Computed values

When a Hf atom (in C16H41HfN4, which has no bond to the surface; bonded to 4 N) of reacted Hf(NEt2)4 (turned into C16H41HfN4 (with H from the slab, with no bond to the surface)) on H/Ru(0001) (1 ML, fcc hollow) (adsorbate coverage of 0.63 per nm²) is calculated with PBEsol ΔSCF on r2SCAN+rVV10 geometries (remark: not checked against measurements; other products may be lower; a charge-transfer final state, so the main line may lie higher; less sure for a transition metal in a compound), the core-level Hf 4f7/2 binding-energy shift (relative to Hf bonded to 4 N in gaseous Hf(NEt2)4, after adding the adsorbate-free surface's work function) is 0.99 eV.
We ran HSE06 ΔSCF on r2SCAN+rVV10 geometries on a surface Hf atom (bonded to 6 O, and to N of the adsorbate; 1.0 Å below the adsorbate-free surface's top heavy atom) beside intact adsorbed HfCp(NMe2)3 on hydroxylated monoclinic HfO2(001), with 7.6 bridging OH per nm² (coverage 0.95 per nm²) (remark: its lab check passed, but had no case like this; partly dissociated, with a bond stretched by over 18%; at best metastable, as a reacted form is lower; less sure for a transition metal in a compound) and found that its core-level Hf 4f7/2 binding-energy shift (relative to the substrate's own line) is 0.07 eV.
We ran r2SCAN ΔSCF on r2SCAN+rVV10 geometries on a Hf atom (in C9H24HfN3; bonded to 3 N, and to O of the surface) of the adsorbed product of the step Hf(NEtMe)4 → Hf(NEtMe)3* + NEtMe* on bare α-quartz SiO2(0001), closed by siloxane bridges (coverage 0.70 per nm²) (remark: not checked against measurements; the product may have lower forms; less sure for a transition metal in a compound) and found that its core-level Hf 4f7/2 binding-energy shift (relative to Hf bonded to 4 N in gaseous Hf(NEtMe)4) is 0.53 eV, its initial-state part of the Hf 4f7/2 shift (relative to Hf bonded to 4 N in gaseous Hf(NEtMe)4) is 0.94 eV and its final-state (screening) part of the Hf 4f7/2 shift (relative to Hf bonded to 4 N in gaseous Hf(NEtMe)4) is -0.41 eV.
We ran r2SCAN ΔSCF on r2SCAN+rVV10 geometries on a Hf atom (in a molecule with no bond to the surface; bonded to 4 O) of intact adsorbed Hf(OtBu)4 on β-Si3N4(0001) with 6.0 NH2 and 6.0 NH per nm² (coverage 0.67 per nm²) (remark: not checked against measurements; less sure for a transition metal in a compound) and found that its core-level Hf 4f7/2 binding-energy shift (relative to Hf bonded to 4 O in gaseous Hf(OtBu)4) is -0.36 eV, its initial-state part of the Hf 4f7/2 shift (relative to Hf bonded to 4 O in gaseous Hf(OtBu)4) is 0.31 eV and its final-state (screening) part of the Hf 4f7/2 shift (relative to Hf bonded to 4 O in gaseous Hf(OtBu)4) is -0.67 eV.
We ran r2SCAN ΔSCF on r2SCAN+rVV10 geometries on a Hf atom (bonded to 4 N, and to O of the surface) of intact adsorbed Hf(NEtMe)4 on Si(100)-(2×1), with one OH and one H on each dimer, and every OH on the same side of the row (coverage 0.42 per nm²) (remark: not checked against measurements; the surface is metastable, as it has a lower form; at best metastable, as a reacted form is lower; less sure for a transition metal in a compound) and found that its core-level Hf 4f7/2 binding-energy shift (relative to Hf bonded to 4 N in gaseous Hf(NEtMe)4) is -0.19 eV, its initial-state part of the Hf 4f7/2 shift (relative to Hf bonded to 4 N in gaseous Hf(NEtMe)4) is 0.76 eV and its final-state (screening) part of the Hf 4f7/2 shift (relative to Hf bonded to 4 N in gaseous Hf(NEtMe)4) is -0.95 eV.
We ran PBEsol ΔSCF on r2SCAN+rVV10 geometries on a Hf atom (bonded to 4 N, and to 2 Al of the surface) of intact adsorbed Hf(NEtMe)4 on clean Al(111) (adsorbate coverage of 0.69 per nm²) (remark: not checked against measurements; less sure for a transition metal in a compound) and found that its core-level Hf 4f7/2 binding-energy shift (relative to Hf bonded to 4 N in gaseous Hf(NEtMe)4, after adding the adsorbate-free surface's work function) is -0.09 eV.
We ran PBEsol ΔSCF on r2SCAN+rVV10 geometries on a Hf atom (bonded to 3 N and 5 C, and to Ge of the surface) of intact adsorbed HfCp(NMe2)3 on clean p(2×2)-reconstructed Si<sub>0.5</sub>Ge<sub>0.5</sub>(100) surface with asymmetric dimers (adsorbate coverage of 0.82 per nm²) (remark: not checked against measurements; one random arrangement of the alloy; partly dissociated, with a bond stretched by over 18%; at best metastable, as a reacted form is lower; less sure for a transition metal in a compound) and found that its core-level Hf 4f7/2 binding-energy shift (relative to Hf bonded to 3 N and 5 C in gaseous HfCp(NMe2)3) is 0.30 eV.